First-principles data

compound, symmetry, case, measured, theory, remark, result
Co3RuWTi, No. 160, -, -, DFT-PBEsol, -, electronic density of states near the Fermi level (within about 0.2 eV) 1.553 states/eV per atom; degree of spin polarisation around EF -0.30 %
TaW2HfC4, No. 12, -, -, DFT-PBEsol, -, electronic density of states near the Fermi level (within about 0.2 eV) 0.258 states/eV per atom
InScK2O4, No. 187, (0001) in-plane biaxial strain of -1%, -, DFT-r2SCAN, -, average electron effective mass 0.51 mₑ
CoIrHfSc, No. 216, -, -, MS-PBEl, -, electronic density of states near the Fermi level (within about 0.2 eV) 0.328 states/eV per atom; Fermi-surface average of vF 4.942 10⁵ m/s; degree of spin polarisation around EF 63.89 %; maximum atom-resolved spin moment 1.395 μ_B
BiCuBaS3, No. 11, -, -, SCAN, -, theoretical electronic band gap 1.1 eV
GaCdPd10As2, No. 47, -, -, DFT-r2SCAN, -, electronic density of states near the Fermi level (within about 0.4 eV) 0.296 states/eV per atom
CoIr2W, No. 139, -, -, DFT-HSE06, -, min. optical phonon freq. at Γ (imag. as negative) 94.11 cm-1
GaMnPd2, No. 225, -, -, DFT-PBEsol, -, net magnetic moment μ 1.0 Bohr magnetons per atom
Al5Ni4Rh, No. 156, under an applied pressure of 2 GPa, -, SOGGA, -, electronic density of states near the Fermi level (within about 0.2 eV) 0.589 states/eV per atom
Sn5Si10C, No. 156, -, -, DFT-PBEsol, -, formation energy from the elements 0.3 eV/atom
HgNa, No. 166, -, "HgNa (Cmcm): formation enthalpy = -42.6 kJ/mol, or -0.221 eV/atom (298 K)", DFT-r2SCAN, -, formation energy from the elements -0.2 eV/atom
Cu2Ru, No. 164, -, -, BLYP, -, theoretical electronic band gap 0.0 eV
NiRu2Mo, No. 123, -, -, RPA@r2SCAN, -, formation energy from the elements 0.0 eV/atom
In3Pd2, No. 164, "(0001)-plane biaxial strain: +2.4%, cell clamped out of plane", -, DFT-PBEsol, -, "electronic density of states near the Fermi level (within about 0.2 eV) 0.312 states/eV per atom; average in-plane normal stress (+ tensile, − compressive) 4.864 GPa"
CsAlSe2, C2/c, -, -, DFT-HSE06, -, formation energy from the elements -1.3 eV/atom
PtNiCo2W2Ti2, No. 65, -, -, vdW-DF-cx, doubtful: it includes the strain energy of another functional's geometry, formation energy from the elements -0.2 eV/atom